Relaxed structures from a DFT study of the reaction O-H* + Si2Cl6 → O-Si(SiCl3)Cl2* + HCl (first ligand exchange; SiCl3 = trichlorosilyl) on Ge(100)-(2×1), with one OH and one H on each dimer, and every OH on the same side of the row

They can include metastable forms and reference structures, such as a clean host or a free molecule. Learned potentials proposed many of the starting structures, and made any amorphous part.

A slab (Cl6Ge56H24O4Si2), relaxed in r2SCAN+rVV10 with the first 32 atoms held:
92
Lattice="11.3135 0 0 0 11.3135 0 0 0 30" pbc="T T F"
H 3.679 0.85 6.012
H 9.329 0.845 6
H 4.81 1.982 6.005
H 10.466 1.981 6.005
H 0.845 3.673 6
H 6.507 3.678 6.012
H 1.98 4.81 6.005
H 7.639 4.811 6.005
H 3.673 6.502 6
H 9.335 6.507 6.012
H 4.809 7.637 6.005
H 10.467 7.639 6.005
H 0.85 9.335 6.012
H 6.502 9.33 6
H 1.982 10.467 6.005
H 7.637 10.466 6.005
Ge 2.828 0 6.94
Ge 8.485 0 6.94
Ge 0 2.828 6.94
Ge 5.657 2.828 6.94
Ge 2.828 5.657 6.94
Ge 8.485 5.657 6.94
Ge 0 8.485 6.94
Ge 5.657 8.485 6.94
Ge 1.414 1.414 8.354
Ge 7.071 1.414 8.354
Ge 4.243 4.243 8.354
Ge 9.899 4.243 8.354
Ge 1.414 7.071 8.354
Ge 7.071 7.071 8.354
Ge 4.243 9.899 8.354
Ge 9.899 9.899 8.354
Ge 11.294 0.027 9.761
Ge 2.805 2.841 9.763
Ge 8.513 2.819 9.758
Ge 0.012 5.626 9.761
Ge 5.639 5.68 9.761
Ge 2.859 8.473 9.756
Ge 8.46 8.505 9.761
Ge 5.664 11.289 9.764
Ge 4.225 1.401 11.107
Ge 7.086 4.257 11.092
Ge 9.884 7.058 11.091
Ge 1.443 9.926 11.085
Ge 9.906 1.428 11.249
Ge 1.398 4.22 11.25
Ge 4.246 7.078 11.246
Ge 7.061 9.895 11.25
Ge 5.694 2.797 12.419
Ge 0.054 8.456 12.39
Ge 2.794 0.028 12.535
Ge 8.468 5.676 12.508
Ge 8.48 0.016 12.674
Ge 2.827 5.638 12.661
Ge 5.642 8.496 12.728
Ge 11.299 2.827 12.755
Ge 4.332 4.151 13.898
Ge 10.012 9.825 13.868
Ge 7.004 1.478 14.013
Ge 1.353 7.111 13.97
Ge 4.164 9.982 14.045
Ge 9.797 4.316 14.053
Ge 7.096 7.011 14.084
Ge 1.469 1.389 14.157
Ge 9.086 7.988 15.147
Ge 0.577 10.651 15.238
Ge 5.164 0.51 15.302
Ge 3.459 2.349 15.284
Ge 7.932 3.34 15.3
Ge 6.126 5.086 15.261
Ge 10.813 6.181 15.264
Ge 2.352 8.9 15.281
H 5.568 0.158 16.738
H 8.261 2.955 16.747
H 11.176 5.928 16.732
H 2.651 8.511 16.73
O 8.971 8.92 16.733
O 3.405 3.203 16.864
O 5.54 5.497 16.896
H 10.094 9.952 16.931
O 10.93 10.56 16.98
H 4.85 4.862 17.147
Cl 11.312 2.943 17.151
Cl 2.201 0.245 17.484
H 8.681 8.453 17.525
H 3.069 2.623 17.564
Si 0.029 11.043 18.569
Si 0.12 2.031 18.998
Cl 9.374 10.705 19.309
Cl 1.015 9.652 19.699
Cl 1.83 2.639 19.934
Cl 9.878 2.753 20.095

A slab (Cl6Ge56H24O4Si2), relaxed in r2SCAN+rVV10 with the first 32 atoms held:
92
Lattice="11.3135 0 0 0 11.3135 0 0 0 30" pbc="T T F"
H 3.679 0.85 6.012
H 9.329 0.845 6
H 4.81 1.982 6.005
H 10.466 1.981 6.005
H 0.845 3.673 6
H 6.507 3.678 6.012
H 1.98 4.81 6.005
H 7.639 4.811 6.005
H 3.673 6.502 6
H 9.335 6.507 6.012
H 4.809 7.637 6.005
H 10.467 7.639 6.005
H 0.85 9.335 6.012
H 6.502 9.33 6
H 1.982 10.467 6.005
H 7.637 10.466 6.005
Ge 2.828 0 6.94
Ge 8.485 0 6.94
Ge 0 2.828 6.94
Ge 5.657 2.828 6.94
Ge 2.828 5.657 6.94
Ge 8.485 5.657 6.94
Ge 0 8.485 6.94
Ge 5.657 8.485 6.94
Ge 1.414 1.414 8.354
Ge 7.071 1.414 8.354
Ge 4.243 4.243 8.354
Ge 9.899 4.243 8.354
Ge 1.414 7.071 8.354
Ge 7.071 7.071 8.354
Ge 4.243 9.899 8.354
Ge 9.899 9.899 8.354
Ge 11.291 0.025 9.763
Ge 2.806 2.846 9.758
Ge 8.509 2.809 9.761
Ge 0.022 5.631 9.761
Ge 5.636 5.675 9.76
Ge 2.846 8.47 9.761
Ge 8.467 8.507 9.754
Ge 5.674 11.296 9.763
Ge 4.238 1.419 11.097
Ge 7.075 4.241 11.09
Ge 9.901 7.073 11.083
Ge 1.416 9.912 11.097
Ge 4.234 7.065 11.242
Ge 7.084 9.905 11.242
Ge 9.906 1.424 11.26
Ge 1.405 4.221 11.252
Ge 2.819 0.015 12.482
Ge 5.678 2.812 12.457
Ge 8.497 5.655 12.452
Ge 0.011 8.478 12.45
Ge 8.492 0.012 12.71
Ge 11.31 2.826 12.749
Ge 2.818 5.635 12.69
Ge 5.66 8.488 12.671
Ge 7.002 1.474 14.03
Ge 4.317 4.16 13.98
Ge 9.817 4.334 14.034
Ge 7.129 7.002 13.972
Ge 1.331 7.112 13.993
Ge 9.984 9.835 13.995
Ge 4.194 9.968 13.975
Ge 1.494 1.349 14.088
Ge 6.18 5.14 15.23
Ge 9.006 7.969 15.208
Ge 2.387 8.924 15.223
Ge 0.616 10.669 15.241
Ge 5.159 0.475 15.278
Ge 3.433 2.293 15.278
Ge 7.942 3.36 15.256
Ge 10.784 6.195 15.301
H 5.485 0.064 16.715
H 8.27 3.029 16.716
H 2.721 8.592 16.681
H 11.148 5.887 16.757
O 8.524 8.648 16.829
O 3.219 2.963 16.932
O 5.806 5.763 16.872
O 8.392 0.022 17.001
Cl 11.238 2.82 16.968
H 8.446 10.346 16.975
H 7.908 8.08 17.306
H 5.286 5.129 17.381
Cl 0.295 10.806 17.419
H 2.629 2.432 17.479
Si 8.496 0.732 18.444
Si 10.17 2.396 18.678
Cl 6.724 1.686 18.866
Cl 9.326 4.163 19.271
Cl 8.812 10.663 19.915
Cl 0.206 1.854 20.108

A slab (Cl6Ge56H24O4Si2), relaxed in r2SCAN+rVV10 with the first 32 atoms held:
92
Lattice="11.3135 0 0 0 11.3135 0 0 0 30" pbc="T T F"
H 3.679 0.85 6.012
H 9.329 0.845 6
H 4.81 1.982 6.005
H 10.466 1.981 6.005
H 0.845 3.673 6
H 6.507 3.678 6.011
H 1.98 4.81 6.005
H 7.639 4.811 6.005
H 3.673 6.502 6
H 9.335 6.507 6.012
H 4.809 7.637 6.005
H 10.467 7.639 6.005
H 0.85 9.335 6.012
H 6.502 9.33 6
H 1.982 10.467 6.005
H 7.637 10.466 6.005
Ge 2.828 0 6.94
Ge 8.485 0 6.94
Ge 0 2.828 6.94
Ge 5.657 2.828 6.94
Ge 2.828 5.657 6.94
Ge 8.485 5.657 6.94
Ge 0 8.485 6.94
Ge 5.657 8.485 6.94
Ge 1.414 1.414 8.354
Ge 7.071 1.414 8.354
Ge 4.243 4.243 8.354
Ge 9.899 4.243 8.354
Ge 1.414 7.071 8.354
Ge 7.071 7.071 8.354
Ge 4.243 9.899 8.354
Ge 9.899 9.899 8.354
Ge 11.293 0.024 9.762
Ge 2.805 2.847 9.765
Ge 8.509 2.824 9.762
Ge 0.014 5.623 9.754
Ge 5.641 5.678 9.766
Ge 2.865 8.468 9.755
Ge 8.458 8.507 9.763
Ge 5.664 11.29 9.756
Ge 4.237 1.408 11.097
Ge 7.088 4.263 11.109
Ge 9.88 7.042 11.079
Ge 1.446 9.918 11.077
Ge 9.903 1.429 11.248
Ge 7.046 9.895 11.248
Ge 1.4 4.234 11.254
Ge 4.253 7.079 11.256
Ge 5.698 2.795 12.433
Ge 0.061 8.425 12.369
Ge 2.804 0.032 12.503
Ge 8.472 5.686 12.526
Ge 8.453 0.024 12.665
Ge 11.291 2.842 12.741
Ge 2.832 5.65 12.679
Ge 5.646 8.497 12.749
Ge 9.969 9.78 13.796
Ge 4.336 4.153 13.91
Ge 7.002 1.484 14.046
Ge 1.355 7.124 13.999
Ge 4.151 9.998 14.04
Ge 1.47 1.401 14.099
Ge 9.8 4.312 14.059
Ge 7.113 7.024 14.121
Ge 0.489 10.702 15.083
Ge 9.129 7.982 15.201
Ge 5.137 0.525 15.314
Ge 3.416 2.358 15.274
Ge 7.948 3.347 15.324
Ge 6.135 5.086 15.276
Ge 10.836 6.149 15.288
Ge 2.302 8.978 15.284
H 11.196 5.852 16.75
H 5.506 0.155 16.756
H 8.291 2.993 16.77
H 2.578 8.653 16.756
O 9.114 8.921 16.788
O 10.857 10.826 16.781
Cl 0.021 2.25 16.913
O 3.235 3.173 16.858
O 5.551 5.515 16.908
H 10.206 10.033 16.888
H 4.855 4.899 17.184
H 2.551 2.756 17.402
H 9.064 8.401 17.6
Si 11.297 0.335 18.23
Cl 2.045 0.395 18.458
Cl 7.936 0.696 18.751
Cl 11.013 9.785 19.343
Si 9.688 1.388 19.587
Cl 9.624 3.428 19.579
Cl 9.766 0.836 21.542

A slab (Cl6Ge56H24O4Si2), relaxed in r2SCAN+rVV10 with the first 32 atoms held:
92
Lattice="11.3135 0 0 0 11.3135 0 0 0 30" pbc="T T F"
H 3.678 0.85 6.012
H 9.329 0.845 6
H 4.81 1.982 6.005
H 10.466 1.981 6.005
H 0.845 3.673 6
H 6.507 3.678 6.011
H 1.98 4.81 6.005
H 7.639 4.81 6.005
H 3.673 6.502 6
H 9.335 6.507 6.012
H 4.809 7.638 6.005
H 10.467 7.639 6.005
H 0.85 9.335 6.012
H 6.502 9.33 6
H 1.982 10.467 6.005
H 7.637 10.466 6.005
Ge 2.828 0 6.94
Ge 8.485 0 6.94
Ge 0 2.828 6.94
Ge 5.657 2.828 6.94
Ge 2.828 5.657 6.94
Ge 8.485 5.657 6.94
Ge 0 8.485 6.94
Ge 5.657 8.485 6.94
Ge 1.414 1.414 8.354
Ge 7.071 1.414 8.354
Ge 4.243 4.243 8.354
Ge 9.899 4.243 8.354
Ge 1.414 7.071 8.354
Ge 7.071 7.071 8.354
Ge 4.243 9.899 8.354
Ge 9.899 9.899 8.354
Ge 11.29 0.017 9.762
Ge 8.499 2.797 9.757
Ge 2.81 2.851 9.761
Ge 0.029 5.645 9.759
Ge 5.632 5.678 9.76
Ge 2.837 8.461 9.761
Ge 8.466 8.509 9.762
Ge 5.685 11.302 9.76
Ge 4.259 1.43 11.093
Ge 7.057 4.226 11.083
Ge 9.921 7.092 11.091
Ge 1.399 9.888 11.1
Ge 1.42 4.251 11.248
Ge 4.231 7.068 11.247
Ge 9.883 1.397 11.251
Ge 7.08 9.911 11.252
Ge 8.524 5.62 12.396
Ge 2.864 11.285 12.419
Ge 5.646 2.849 12.503
Ge 11.292 8.51 12.52
Ge 11.307 2.822 12.667
Ge 2.824 5.664 12.727
Ge 5.651 8.495 12.676
Ge 8.479 11.31 12.751
Ge 1.504 1.333 13.9
Ge 7.168 6.981 13.875
Ge 6.982 1.491 14.042
Ge 9.838 4.3 13.985
Ge 1.337 7.149 14.035
Ge 4.184 9.97 14.012
Ge 4.294 4.194 14.081
Ge 9.954 9.846 14.13
Ge 3.309 2.273 15.244
Ge 6.261 5.166 15.211
Ge 8.992 7.862 15.234
Ge 5.109 0.529 15.284
Ge 7.988 3.347 15.271
Ge 10.806 6.13 15.274
Ge 2.336 9 15.283
Ge 0.614 10.831 15.251
H 5.424 0.175 16.74
H 8.363 3.035 16.728
H 11.14 5.724 16.714
H 2.722 8.655 16.73
O 6.108 5.985 16.826
O 0.474 0.329 16.858
O 2.751 2.684 16.895
O 8.292 8.067 16.904
H 7.562 7.429 17.011
H 2.055 2.064 17.16
Cl 8.419 11.135 17.297
H 5.81 5.403 17.533
H 0.114 11.056 17.533
Cl 11.103 8.568 18.169
Cl 5.952 9.133 18.53
Si 7.799 9.937 18.842
Cl 8.826 6.416 19.437
Si 9.447 8.356 19.381
Cl 7.596 11.197 20.442
Cl 10.126 8.783 21.263

A slab (Ge56H24O4), relaxed in r2SCAN+rVV10 with the first 32 atoms held:
84
Lattice="11.3135 0 0 0 11.3135 0 0 0 30" pbc="T T F"
H 3.678 0.85 6.012
H 9.329 0.845 6
H 4.81 1.982 6.005
H 10.466 1.981 6.005
H 0.845 3.673 6
H 6.507 3.678 6.011
H 1.98 4.81 6.005
H 7.639 4.81 6.005
H 3.673 6.502 6
H 9.335 6.507 6.012
H 4.809 7.638 6.005
H 10.467 7.639 6.005
H 0.85 9.335 6.012
H 6.502 9.33 6
H 1.982 10.467 6.005
H 7.637 10.466 6.005
Ge 2.828 0 6.94
Ge 8.485 0 6.94
Ge 0 2.828 6.94
Ge 5.657 2.828 6.94
Ge 2.828 5.657 6.94
Ge 8.485 5.657 6.94
Ge 0 8.485 6.94
Ge 5.657 8.485 6.94
Ge 1.414 1.414 8.354
Ge 7.071 1.414 8.354
Ge 4.243 4.243 8.354
Ge 9.899 4.243 8.354
Ge 1.414 7.071 8.354
Ge 7.071 7.071 8.354
Ge 4.243 9.899 8.354
Ge 9.899 9.899 8.354
Ge 11.292 0.021 9.76
Ge 2.808 2.85 9.76
Ge 8.504 2.808 9.759
Ge 0.021 5.638 9.76
Ge 5.636 5.678 9.761
Ge 2.847 8.465 9.76
Ge 8.464 8.507 9.761
Ge 5.678 11.295 9.76
Ge 4.247 1.419 11.092
Ge 7.071 4.243 11.091
Ge 9.903 7.076 11.092
Ge 1.415 9.9 11.092
Ge 9.895 1.411 11.249
Ge 1.413 4.242 11.248
Ge 4.24 7.069 11.249
Ge 7.07 9.899 11.25
Ge 5.664 2.827 12.465
Ge 8.498 5.649 12.453
Ge 0.007 8.484 12.465
Ge 2.842 11.306 12.454
Ge 8.481 -0.001 12.709
Ge 11.309 2.827 12.699
Ge 2.826 5.656 12.707
Ge 5.653 8.485 12.702
Ge 1.49 1.34 13.986
Ge 6.998 1.484 14.018
Ge 4.313 4.172 14.011
Ge 9.829 4.311 14.012
Ge 7.148 6.996 13.987
Ge 1.343 7.141 14.015
Ge 9.97 9.828 14.013
Ge 4.173 9.969 14.015
Ge 3.365 2.289 15.246
Ge 6.209 5.127 15.243
Ge 9.025 7.941 15.247
Ge 0.552 10.785 15.243
Ge 5.142 0.511 15.278
Ge 7.976 3.338 15.275
Ge 10.803 6.162 15.275
Ge 2.318 8.994 15.276
H 5.501 0.15 16.727
H 8.347 2.975 16.722
H 11.171 5.793 16.72
H 2.686 8.632 16.723
O 0.196 0.095 16.895
O 2.958 2.854 16.905
O 5.849 5.748 16.895
O 8.614 8.503 16.905
H 2.326 2.262 17.328
H 7.978 7.911 17.324
H 5.265 5.154 17.379
H 10.935 10.809 17.386

A slab (Cl5Ge56H23O4Si2), relaxed in r2SCAN+rVV10 with the first 32 atoms held:
90
Lattice="11.3135 0 0 0 11.3135 0 0 0 30" pbc="T T F"
H 3.679 0.85 6.012
H 9.329 0.845 6
H 4.81 1.982 6.005
H 10.466 1.981 6.005
H 0.845 3.673 6
H 6.507 3.678 6.011
H 1.98 4.81 6.005
H 7.639 4.811 6.005
H 3.673 6.502 6
H 9.335 6.507 6.012
H 4.809 7.637 6.005
H 10.467 7.639 6.005
H 0.85 9.335 6.012
H 6.502 9.33 6
H 1.982 10.467 6.005
H 7.637 10.466 6.005
Ge 2.828 0 6.94
Ge 8.485 0 6.94
Ge 0 2.828 6.94
Ge 5.657 2.828 6.94
Ge 2.828 5.657 6.94
Ge 8.485 5.657 6.94
Ge 0 8.485 6.94
Ge 5.657 8.485 6.94
Ge 1.414 1.414 8.354
Ge 7.071 1.414 8.354
Ge 4.243 4.243 8.354
Ge 9.899 4.243 8.354
Ge 1.414 7.071 8.354
Ge 7.071 7.071 8.354
Ge 4.243 9.899 8.354
Ge 9.899 9.899 8.354
Ge 11.295 0.022 9.763
Ge 2.804 2.849 9.761
Ge 8.515 2.812 9.758
Ge 0.011 5.633 9.758
Ge 5.637 5.679 9.762
Ge 2.85 8.475 9.764
Ge 8.463 8.505 9.762
Ge 5.673 11.285 9.756
Ge 4.236 1.403 11.083
Ge 7.089 4.252 11.086
Ge 9.884 7.057 11.094
Ge 1.42 9.913 11.105
Ge 1.399 4.238 11.246
Ge 4.246 7.08 11.249
Ge 7.065 9.895 11.25
Ge 9.908 1.422 11.253
Ge 5.693 2.796 12.41
Ge 0.015 8.456 12.435
Ge 2.823 0.024 12.497
Ge 8.47 5.664 12.498
Ge 8.482 0.007 12.687
Ge 11.305 2.84 12.734
Ge 2.819 5.657 12.676
Ge 5.659 8.485 12.724
Ge 4.342 4.163 13.89
Ge 9.957 9.799 13.941
Ge 7.01 1.488 14.008
Ge 9.811 4.319 14.044
Ge 1.341 7.124 14.009
Ge 4.175 9.98 14.022
Ge 1.494 1.39 14.08
Ge 7.123 7.004 14.07
Ge 3.459 2.348 15.242
Ge 0.538 10.716 15.158
Ge 5.168 0.508 15.282
Ge 7.942 3.35 15.289
Ge 6.134 5.095 15.256
Ge 10.802 6.175 15.293
Ge 9.028 7.961 15.275
Ge 2.331 8.972 15.267
H 5.541 0.156 16.73
H 8.274 2.965 16.735
H 11.189 5.824 16.738
H 2.641 8.644 16.734
O 3.327 3.157 16.851
O 5.518 5.464 16.891
O 8.512 8.452 16.917
O 11.211 10.983 16.859
H 4.816 4.831 17.11
Cl 11.297 2.657 17.419
H 9.215 8.914 17.39
H 2.997 2.57 17.542
Si 0.196 0.71 18.032
Cl 2.14 0.518 18.703
Cl 8.117 0.675 18.995
Si 9.973 0.228 19.707
Cl 10.066 9.535 20.077
Cl 10.325 1.258 21.421

A slab (Cl5Ge56H23O4Si2), relaxed in r2SCAN+rVV10 with the first 32 atoms held:
90
Lattice="11.3135 0 0 0 11.3135 0 0 0 30" pbc="T T F"
H 3.679 0.85 6.012
H 9.329 0.845 6
H 4.81 1.982 6.005
H 10.466 1.981 6.005
H 0.845 3.673 6
H 6.507 3.678 6.011
H 1.98 4.81 6.005
H 7.639 4.811 6.005
H 3.673 6.502 6
H 9.335 6.507 6.012
H 4.809 7.637 6.005
H 10.467 7.639 6.005
H 0.85 9.335 6.012
H 6.502 9.33 6
H 1.982 10.467 6.005
H 7.637 10.466 6.005
Ge 2.828 0 6.94
Ge 8.485 0 6.94
Ge 0 2.828 6.94
Ge 5.657 2.828 6.94
Ge 2.828 5.657 6.94
Ge 8.485 5.657 6.94
Ge 0 8.485 6.94
Ge 5.657 8.485 6.94
Ge 1.414 1.414 8.354
Ge 7.071 1.414 8.354
Ge 4.243 4.243 8.354
Ge 9.899 4.243 8.354
Ge 1.414 7.071 8.354
Ge 7.071 7.071 8.354
Ge 4.243 9.899 8.354
Ge 9.899 9.899 8.354
Ge 11.295 0.021 9.763
Ge 2.805 2.849 9.76
Ge 8.514 2.809 9.757
Ge 0.011 5.637 9.759
Ge 5.637 5.68 9.761
Ge 2.848 8.474 9.764
Ge 8.462 8.505 9.762
Ge 5.676 11.284 9.756
Ge 4.24 1.403 11.081
Ge 7.087 4.25 11.082
Ge 9.885 7.062 11.098
Ge 1.416 9.91 11.108
Ge 1.403 4.242 11.243
Ge 4.246 7.082 11.25
Ge 9.905 1.416 11.252
Ge 7.066 9.894 11.254
Ge 5.692 2.799 12.413
Ge 0.005 8.465 12.45
Ge 2.831 0.017 12.488
Ge 8.47 5.66 12.49
Ge 8.483 0.001 12.696
Ge 11.307 2.839 12.719
Ge 2.821 5.661 12.679
Ge 5.657 8.485 12.729
Ge 4.344 4.165 13.897
Ge 7.009 1.488 14.007
Ge 9.815 4.315 14.031
Ge 1.341 7.131 14.01
Ge 9.948 9.799 13.977
Ge 4.173 9.981 14.031
Ge 1.499 1.389 14.051
Ge 7.125 6.995 14.063
Ge 3.444 2.35 15.236
Ge 0.54 10.744 15.162
Ge 5.164 0.519 15.284
Ge 7.959 3.34 15.289
Ge 6.146 5.088 15.262
Ge 10.812 6.16 15.291
Ge 9.027 7.931 15.287
Ge 2.323 8.978 15.276
H 5.542 0.173 16.732
H 8.325 2.947 16.728
H 11.191 5.795 16.736
H 2.639 8.624 16.735
O 3.248 3.157 16.84
O 11.237 11.149 16.834
O 5.531 5.455 16.9
O 8.47 8.374 16.927
H 4.814 4.838 17.111
H 2.982 2.542 17.534
H 9.203 8.457 17.548
Si 0.481 0.36 18.231
Cl 2.54 0.179 18.331
Cl 0.039 2.331 18.535
Cl 11.184 8.376 19.192
Si 10.846 10.298 19.844
Cl 8.837 10.603 19.915
Cl 0.343 10.523 21.691

A slab (Cl5Ge56H23O4Si2), relaxed in r2SCAN+rVV10 with the first 32 atoms held:
90
Lattice="11.3135 0 0 0 11.3135 0 0 0 30" pbc="T T F"
H 3.679 0.85 6.012
H 9.329 0.845 6
H 4.81 1.982 6.005
H 10.466 1.981 6.005
H 0.845 3.673 6
H 6.507 3.678 6.011
H 1.98 4.81 6.005
H 7.639 4.811 6.005
H 3.673 6.502 6
H 9.335 6.507 6.012
H 4.809 7.637 6.005
H 10.467 7.639 6.005
H 0.85 9.335 6.012
H 6.502 9.33 6
H 1.982 10.467 6.005
H 7.637 10.466 6.005
Ge 2.828 0 6.94
Ge 8.485 0 6.94
Ge 0 2.828 6.94
Ge 5.657 2.828 6.94
Ge 2.828 5.657 6.94
Ge 8.485 5.657 6.94
Ge 0 8.485 6.94
Ge 5.657 8.485 6.94
Ge 1.414 1.414 8.354
Ge 7.071 1.414 8.354
Ge 4.243 4.243 8.354
Ge 9.899 4.243 8.354
Ge 1.414 7.071 8.354
Ge 7.071 7.071 8.354
Ge 4.243 9.899 8.354
Ge 9.899 9.899 8.354
Ge 11.295 0.022 9.764
Ge 2.804 2.849 9.76
Ge 8.516 2.806 9.757
Ge 0.015 5.634 9.757
Ge 5.636 5.679 9.76
Ge 2.845 8.477 9.764
Ge 8.463 8.506 9.761
Ge 5.674 11.289 9.757
Ge 4.237 1.406 11.086
Ge 7.087 4.247 11.079
Ge 9.893 7.065 11.091
Ge 1.418 9.914 11.112
Ge 1.399 4.235 11.247
Ge 4.239 7.079 11.244
Ge 7.068 9.899 11.248
Ge 9.909 1.417 11.258
Ge 5.69 2.803 12.417
Ge 2.826 0.024 12.499
Ge 8.487 5.652 12.472
Ge 0.007 8.467 12.453
Ge 8.484 0.003 12.698
Ge 11.31 2.833 12.737
Ge 2.815 5.657 12.677
Ge 5.654 8.489 12.707
Ge 4.333 4.165 13.903
Ge 7.009 1.489 14.009
Ge 9.817 4.318 14.038
Ge 7.132 7.001 14.013
Ge 1.339 7.125 14.013
Ge 9.956 9.809 13.982
Ge 4.181 9.978 14.022
Ge 1.498 1.384 14.086
Ge 6.153 5.112 15.22
Ge 0.559 10.716 15.192
Ge 5.169 0.511 15.285
Ge 3.456 2.345 15.252
Ge 7.942 3.357 15.278
Ge 10.796 6.174 15.293
Ge 9.017 7.951 15.262
Ge 2.339 8.968 15.269
H 5.548 0.166 16.733
H 8.261 3.001 16.734
H 11.173 5.825 16.74
H 2.653 8.641 16.735
O 3.328 3.151 16.861
O 5.631 5.585 16.87
O 8.582 8.53 16.902
O 0.072 10.958 16.923
H 4.95 4.97 17.178
Cl 11.299 2.648 17.31
H 7.99 7.912 17.347
H 3.04 2.549 17.559
Si 10.979 0.736 18.008
Cl 9.032 0.567 18.574
Cl 3.01 0.463 18.965
Si 1.119 0.421 19.794
Cl 0.85 9.915 20.658
Cl 0.999 1.883 21.202

A slab (Cl5Ge56H23O4Si2), relaxed in r2SCAN+rVV10 with the first 32 atoms held:
90
Lattice="11.3135 0 0 0 11.3135 0 0 0 30" pbc="T T F"
H 3.678 0.85 6.012
H 9.329 0.845 6
H 4.81 1.982 6.005
H 10.466 1.981 6.005
H 0.845 3.673 6
H 6.507 3.678 6.011
H 1.98 4.81 6.005
H 7.639 4.81 6.005
H 3.673 6.502 6
H 9.335 6.507 6.012
H 4.809 7.638 6.005
H 10.467 7.639 6.005
H 0.85 9.335 6.012
H 6.502 9.33 6
H 1.982 10.467 6.005
H 7.637 10.466 6.005
Ge 2.828 0 6.94
Ge 8.485 0 6.94
Ge 0 2.828 6.94
Ge 5.657 2.828 6.94
Ge 2.828 5.657 6.94
Ge 8.485 5.657 6.94
Ge 0 8.485 6.94
Ge 5.657 8.485 6.94
Ge 1.414 1.414 8.354
Ge 7.071 1.414 8.354
Ge 4.243 4.243 8.354
Ge 9.899 4.243 8.354
Ge 1.414 7.071 8.354
Ge 7.071 7.071 8.354
Ge 4.243 9.899 8.354
Ge 9.899 9.899 8.354
Ge 11.294 0.022 9.764
Ge 2.805 2.849 9.76
Ge 8.515 2.807 9.757
Ge 0.016 5.633 9.757
Ge 5.637 5.679 9.761
Ge 2.846 8.475 9.764
Ge 8.464 8.505 9.76
Ge 5.675 11.289 9.757
Ge 4.238 1.408 11.085
Ge 7.087 4.247 11.081
Ge 9.894 7.063 11.088
Ge 1.417 9.913 11.109
Ge 1.401 4.236 11.247
Ge 4.24 7.077 11.245
Ge 7.068 9.899 11.247
Ge 9.908 1.417 11.257
Ge 5.687 2.805 12.421
Ge 0.008 8.465 12.448
Ge 2.827 0.023 12.492
Ge 8.488 5.654 12.473
Ge 8.483 0.003 12.698
Ge 11.308 2.835 12.733
Ge 2.817 5.657 12.68
Ge 5.655 8.488 12.706
Ge 4.332 4.166 13.914
Ge 7.007 1.487 14.01
Ge 9.817 4.319 14.038
Ge 7.136 7.003 14.015
Ge 1.337 7.125 14.01
Ge 9.958 9.806 13.975
Ge 4.178 9.977 14.015
Ge 1.499 1.384 14.073
Ge 6.159 5.115 15.223
Ge 0.555 10.721 15.178
Ge 5.163 0.507 15.28
Ge 3.45 2.342 15.254
Ge 7.945 3.352 15.279
Ge 10.797 6.173 15.294
Ge 9.019 7.956 15.266
Ge 2.338 8.968 15.265
H 5.529 0.147 16.728
H 8.269 2.988 16.732
H 11.178 5.822 16.74
H 2.661 8.64 16.729
O 3.308 3.129 16.868
O 5.652 5.607 16.872
O 8.593 8.544 16.905
O 11.299 11.015 16.88
H 4.985 4.992 17.206
H 7.978 7.948 17.348
Cl 11.257 2.7 17.352
H 2.95 2.541 17.546
Si 0.142 0.773 18.046
Cl 7.997 0.468 18.666
Cl 2.023 0.66 18.893
Si 9.796 0.353 19.619
Cl 10.04 9.806 20.401
Cl 9.855 1.734 21.114

A slab (Cl5Ge56H23O4Si2), relaxed in r2SCAN+rVV10 with the first 32 atoms held:
90
Lattice="11.3135 0 0 0 11.3135 0 0 0 30" pbc="T T F"
H 3.679 0.85 6.012
H 9.329 0.845 6
H 4.81 1.982 6.005
H 10.466 1.981 6.005
H 0.845 3.673 6
H 6.507 3.678 6.011
H 1.98 4.81 6.005
H 7.639 4.811 6.005
H 3.673 6.502 6
H 9.335 6.507 6.012
H 4.809 7.637 6.005
H 10.467 7.639 6.005
H 0.85 9.335 6.012
H 6.502 9.33 6
H 1.982 10.467 6.005
H 7.637 10.466 6.005
Ge 2.828 0 6.94
Ge 8.485 0 6.94
Ge 0 2.828 6.94
Ge 5.657 2.828 6.94
Ge 2.828 5.657 6.94
Ge 8.485 5.657 6.94
Ge 0 8.485 6.94
Ge 5.657 8.485 6.94
Ge 1.414 1.414 8.354
Ge 7.071 1.414 8.354
Ge 4.243 4.243 8.354
Ge 9.899 4.243 8.354
Ge 1.414 7.071 8.354
Ge 7.071 7.071 8.354
Ge 4.243 9.899 8.354
Ge 9.899 9.899 8.354
Ge 11.295 0.022 9.763
Ge 2.803 2.85 9.759
Ge 8.515 2.811 9.758
Ge 0.011 5.635 9.759
Ge 5.638 5.679 9.761
Ge 2.85 8.475 9.764
Ge 8.464 8.504 9.762
Ge 5.676 11.284 9.755
Ge 4.239 1.405 11.078
Ge 7.091 4.255 11.086
Ge 9.886 7.059 11.098
Ge 1.42 9.913 11.106
Ge 1.4 4.239 11.245
Ge 4.247 7.08 11.248
Ge 7.067 9.893 11.25
Ge 9.908 1.419 11.253
Ge 5.693 2.799 12.407
Ge 0.014 8.459 12.443
Ge 2.828 0.025 12.489
Ge 8.472 5.666 12.501
Ge 8.484 0.002 12.689
Ge 11.305 2.84 12.729
Ge 2.821 5.658 12.676
Ge 5.664 8.481 12.724
Ge 4.345 4.166 13.891
Ge 7.011 1.49 14.002
Ge 9.813 4.315 14.042
Ge 1.346 7.126 14.013
Ge 9.961 9.804 13.959
Ge 4.177 9.977 14.015
Ge 1.499 1.391 14.066
Ge 7.135 7.012 14.08
Ge 3.454 2.352 15.238
Ge 0.553 10.728 15.157
Ge 5.162 0.513 15.269
Ge 7.943 3.346 15.288
Ge 6.14 5.099 15.254
Ge 10.814 6.16 15.296
Ge 9.069 7.946 15.295
Ge 2.334 8.978 15.27
H 5.529 0.161 16.72
H 8.279 2.951 16.73
H 11.19 5.821 16.744
H 2.64 8.667 16.741
O 3.32 3.148 16.852
O 5.524 5.475 16.888
O 11.271 11.03 16.853
O 8.803 8.328 17.022
H 4.828 4.841 17.116
H 8.44 9.21 17.164
H 2.98 2.561 17.539
Cl 11.273 2.694 17.45
Si 0.185 0.743 18.049
Cl 8.09 0.185 18.631
Cl 2.098 0.584 18.808
Si 9.886 0.199 19.63
Cl 10.241 9.655 20.369
Cl 9.784 1.548 21.144
